Calculated properties

TaRhZn (P6_3/mmc) by DFT (r2SCAN) -> Ta-5d N(E_F) per eV per Ta atom 1.05, Rh-4d N(E_F) per eV per Rh atom 0.53, Zn-3d N(E_F) per eV per Zn atom 0.013
YMg16Al12 (I-43m) by DFT (r2SCAN) -> minimum Al–Al interatomic distance 2.68 Å, Mg–Al nearest-neighbor distance 2.84 Å, minimum Mg–Mg interatomic distance 3.01 Å, Y–Al nearest-neighbor distance 3.20 Å